an adlayer of Cp on Co/Si-terminated CoSi(100), 1.56 nm² cell | r2SCAN+rVV10//rev-vdW-DF2 (remark: not checked against measurements; the slab's lower magnetic state isn't used) | integral formation energy per adsorbate at 0.6 nm⁻², CH4(g)/H2(g) references 5.43 eV | integral formation energy per adsorbate at 1.3 nm⁻², CH4(g)/H2(g) references 5.41 eV | integral formation energy per adsorbate at 1.9 nm⁻², CH4(g)/H2(g) references 5.44 eV | integral formation energy per adsorbate at 2.6 nm⁻², CH4(g)/H2(g) references 5.46 eV | integral formation energy per adsorbate at 3.8 nm⁻², CH4(g)/H2(g) references 5.99 eV | integral formation energy per adsorbate at 4.5 nm⁻², CH4(g)/H2(g) references 6.28 eV
NH/CoAl(110), Al/Co-terminated surface, periodic surface cell of 0.91 square nanometres | optB88-vdW//rev-vdW-DF2 (remark: not checked against measurements; the surface itself rearranges) | integral formation energy per adsorbate at 13.2 nm⁻², NH3(g)/H2(g) references -0.13 eV
an adlayer of atomic B on Co(0001), 0.85 nm² cell | optB88-vdW//rev-vdW-DF2 (remark: not checked against measurements; may be far too high, as forms that rebuild the surface were set aside) | integral formation energy per adsorbate at 9.4 nm⁻², BH3(g)/H2(g) references -0.96 eV
(001) facet of θ-CuAl2, Al-terminated, with adsorbed CN, periodic surface cell of 1.46 square nanometres | r2SCAN+rVV10//rev-vdW-DF2 (remark: not checked against measurements; the surface itself rearranges; at best metastable in rev-vdW-DF2; lies above a mixture of thinner and denser layers in rev-vdW-DF2; may be far too high, as forms that rebuild the surface were set aside) | average formation energy per adsorbate at a coverage of 11.6 nm⁻², relative to gas-phase CH4, NH3 and H2 2.94 eV
CHC/Al3Sc(111), Al/Sc-terminated surface, periodic surface cell of 1.16 square nanometres | r2SCAN+rVV10//rev-vdW-DF2 (remark: not checked against measurements; the surface itself rearranges; may be far too high, as forms that rebuild the surface were set aside) | integral formation energy per adsorbate at 10.3 nm⁻², CH4(g)/H2(g) references 4.00 eV
Si adatom layer on CoSi2(110) terminated by both Co and Si atoms, periodic surface cell of 1.21 square nanometres | optB88-vdW//rev-vdW-DF2 (remark: not checked against measurements) | integral formation energy per adsorbate at 0.8 nm⁻², SiH4(g)/H2(g) references -0.13 eV | integral formation energy per adsorbate at 12.4 nm⁻², SiH4(g)/H2(g) references -0.23 eV | integral formation energy per adsorbate at 14.8 nm⁻², SiH4(g)/H2(g) references -0.22 eV
atomic iodine adsorbed as a layer on Ru(0001), periodic surface cell of 1.02 square nanometres | RPBE//rev-vdW-DF2 | mean energy of formation per adsorbate from I2(g) at 1.0 per nm² -1.98 eV | mean energy of formation per adsorbate from I2(g) at 2.0 per nm² -1.97 eV | mean energy of formation per adsorbate from I2(g) at 2.9 per nm² -1.95 eV | mean energy of formation per adsorbate from I2(g) at 3.9 per nm² -1.92 eV | mean energy of formation per adsorbate from I2(g) at 4.9 per nm² -1.81 eV | mean energy of formation per adsorbate from I2(g) at 5.9 per nm² -1.64 eV
Cl adlayer on the Si-terminated NbSi2(10-12) surface, periodic surface cell of 1.53 square nanometres | rev-vdW-DF2 (remark: not checked against measurements; the surface itself rearranges) | mean energy of formation per adsorbate from Cl2(g) at 6.5 per nm² -2.17 eV | mean energy of formation per adsorbate from Cl2(g) at 7.8 per nm² -2.02 eV | mean energy of formation per adsorbate from Cl2(g) at 9.1 per nm² -1.93 eV | mean energy of formation per adsorbate from Cl2(g) at 11.1 per nm² -1.78 eV
an adlayer of CN on Si-terminated tetragonal MoSi2(112), 1.24 nm² cell | RPBE//rev-vdW-DF2 (remark: not checked against measurements; the surface itself rearranges; at best metastable in rev-vdW-DF2; lies above a mixture of thinner and denser layers in rev-vdW-DF2) | average formation energy per adsorbate at a coverage of 6.5 nm⁻², relative to gas-phase CH4, NH3 and H2 3.07 eV
N adlayer on the Si-terminated TaSi2(10-12) surface, periodic surface cell of 1.53 square nanometres | optB88-vdW//rev-vdW-DF2 (remark: not checked against measurements; the surface itself rearranges; may be far too high, as forms that rebuild the surface were set aside) | mean energy of formation per adsorbate from N2(g) at 16.4 per nm² -0.83 eV
atomic O adlayer on Hf/N-terminated HfN(100), periodic surface cell of 1.03 square nanometres | optB88-vdW//rev-vdW-DF2 (remark: not checked against measurements; the surface itself rearranges; at best metastable in rev-vdW-DF2; the program warned about an electronic state; may be far too high, as forms that rebuild the surface were set aside) | mean energy of formation per adsorbate from O2(g) at 5.8 per nm² -3.95 eV | mean energy of formation per adsorbate from O2(g) at 6.8 per nm² -3.77 eV
CH adlayer on Si-terminated C54-TiSi2(111), periodic surface cell of 1.36 square nanometres | optB88-vdW//rev-vdW-DF2 (remark: not checked against measurements; the surface itself rearranges; at best metastable in rev-vdW-DF2) | integral formation energy per adsorbate at 12.5 nm⁻², CH4(g)/H2(g) references 1.65 eV
NH on Pt(111), periodic surface cell of 1.29 square nanometres | RPBE//rev-vdW-DF2 (remark: the surface itself rearranges; at best metastable in rev-vdW-DF2) | integral formation energy per adsorbate at 14.0 nm⁻², NH3(g)/H2(g) references 2.45 eV
CHC on Mo(110), periodic surface cell of 1.12 square nanometres | optB88-vdW//rev-vdW-DF2 | integral formation energy per adsorbate at 6.2 nm⁻², CH4(g)/H2(g) references 1.46 eV | integral formation energy per adsorbate at 7.1 nm⁻², CH4(g)/H2(g) references 1.56 eV
an adlayer of atomic H on Ni(111), 0.85 nm² cell | rev-vdW-DF2 (remark: not checked against measurements) | mean energy of formation per adsorbate from H2(g) at 1.2 per nm² -0.54 eV | mean energy of formation per adsorbate from H2(g) at 4.7 per nm² -0.56 eV | mean energy of formation per adsorbate from H2(g) at 7.1 per nm² -0.56 eV | mean energy of formation per adsorbate from H2(g) at 9.4 per nm² -0.56 eV | mean energy of formation per adsorbate from H2(g) at 11.8 per nm² -0.55 eV | mean energy of formation per adsorbate from H2(g) at 14.2 per nm² -0.54 eV
an adlayer of SiCl on Ni/Si-terminated NiSi(111), 1.16 nm² cell | r2SCAN+rVV10//rev-vdW-DF2 (remark: not checked against measurements) | average formation energy per adsorbate at a coverage of 0.9 nm⁻², relative to gas-phase SiH4, HCl and H2 -2.06 eV | average formation energy per adsorbate at a coverage of 3.5 nm⁻², relative to gas-phase SiH4, HCl and H2 -1.78 eV | average formation energy per adsorbate at a coverage of 6.9 nm⁻², relative to gas-phase SiH4, HCl and H2 -1.37 eV | average formation energy per adsorbate at a coverage of 8.6 nm⁻², relative to gas-phase SiH4, HCl and H2 -1.27 eV | average formation energy per adsorbate at a coverage of 9.5 nm⁻², relative to gas-phase SiH4, HCl and H2 -1.15 eV